Computed values

Compound, Symmetry, Theory, Remark, Total magnetic moment per atom [μB/atom]
tetragonal Mn-Ni-In compound MnNi6In, P4/mmm, MS2, -, 0.82
NbFeAs, P-62m, v2-sregTM, not the ground state, 0.53